{"compound": "ScMg3", "space_group": "Fm-3m, #225", "method": "DFT (r2SCAN)", "density [g/cc]": 2.19, "E_hull (compound itself excluded from the hull) [meV/atom]": -8, "cohesion energy [eV/atom]": 2.32, "total DOS at the Fermi energy [per eV per atom]": 0.52}
{"compound": "YbCuC", "space_group": "C2/m", "method": "r2SCAN+rVV10", "density [g/cc]": 9.33, "E_hull (compound itself excluded from the hull) [meV/atom]": 64, "cohesion energy [eV/atom]": 4.92, "total DOS at the Fermi energy [per eV per atom]": 0.54}
{"compound": "HgCd2F6", "space_group": "I4/mmm, #139", "method": "r2SCAN+rVV10", "density [g/cc]": 7.51, "E_hull (compound itself excluded from the hull) [meV/atom]": 2, "cohesion energy [eV/atom]": 3.20}
{"compound": "Th4Rh4PbSn", "space_group": "Pmmm, #47", "method": "DFT (r2SCAN)", "density [g/cc]": 12.10, "E_hull (compound itself excluded from the hull) [meV/atom]": 108, "cohesion energy [eV/atom]": 5.97, "total DOS at the Fermi energy [per eV per atom]": 0.36}
{"compound": "Rb5TeCl3", "space_group": "R3m, #160", "method": "r2SCAN+rVV10", "density [g/cc]": 3.28, "E_hull (compound itself excluded from the hull) [meV/atom]": 72, "cohesion energy [eV/atom]": 3.03}
{"compound": "TlBeAsS3", "space_group": "Cmce, #64", "method": "r2SCAN+rVV10", "density [g/cc]": 4.92, "E_hull (compound itself excluded from the hull) [meV/atom]": 38, "cohesion energy [eV/atom]": 3.68}
{"compound": "PaAl4", "space_group": "P4/mmm, #123", "method": "DFT (r2SCAN)", "density [g/cc]": 5.77, "E_hull (compound itself excluded from the hull) [meV/atom]": 72, "cohesion energy [eV/atom]": 4.30, "total DOS at the Fermi energy [per eV per atom]": 1.02}
{"compound": "WTeSe", "space_group": "C2/m, #12", "method": "optB86b-vdW", "density [g/cc]": 9.10, "total DOS at the Fermi energy [per eV per atom]": 0.285}
{"compound": "Rh4Al3Ge", "space_group": "Im-3m, #229", "method": "DFT (r2SCAN)", "density [g/cc]": 8.77, "E_hull (compound itself excluded from the hull) [meV/atom]": 101, "cohesion energy [eV/atom]": 5.47, "total DOS at the Fermi energy [per eV per atom]": 0.55}
{"compound": "SrTh2Pt3", "space_group": "Cmcm, #63", "method": "DFT-PBE", "density [g/cc]": 12.27, "E_hull (compound itself excluded from the hull) [meV/atom]": -26, "cohesion energy [eV/atom]": 6.24, "total DOS at the Fermi energy [per eV per atom]": 0.68}
{"compound": "LaThNi4", "space_group": "Cmmm", "method": "DFT (r2SCAN)", "density [g/cc]": 9.35, "E_hull (compound itself excluded from the hull) [meV/atom]": 25, "cohesion energy [eV/atom]": 5.07, "total DOS at the Fermi energy [per eV per atom]": 0.45}
{"compound": "PbAuBr3", "space_group": "P21/c, #14", "method": "r2SCAN+rVV10", "density [g/cc]": 7.12, "E_hull (compound itself excluded from the hull) [meV/atom]": 44, "cohesion energy [eV/atom]": 2.91}
{"compound": "YGeBr", "space_group": "P4/nmm, #129", "method": "DFT (r2SCAN)", "density [g/cc]": 5.44, "E_hull (compound itself excluded from the hull) [meV/atom]": 100, "cohesion energy [eV/atom]": 4.43, "total DOS at the Fermi energy [per eV per atom]": 0.23}
{"compound": "Pt2CuAl", "space_group": "Fm-3m, #225", "method": "DFT (r2SCAN)", "density [g/cc]": 14.50, "E_hull (compound itself excluded from the hull) [meV/atom]": 52, "cohesion energy [eV/atom]": 5.42, "total DOS at the Fermi energy [per eV per atom]": 0.45}
{"compound": "LuTiRu2", "space_group": "Fm-3m, #225", "method": "DFT-PBE", "density [g/cc]": 10.71, "E_hull (compound itself excluded from the hull) [meV/atom]": 66, "cohesion energy [eV/atom]": 6.24, "total DOS at the Fermi energy [per eV per atom]": 0.50}
{"compound": "NiOsIr2", "space_group": "P4/mmm, #123", "method": "DFT (r2SCAN)", "density [g/cc]": 19.69, "cohesion energy [eV/atom]": 6.73, "total DOS at the Fermi energy [per eV per atom]": 0.979}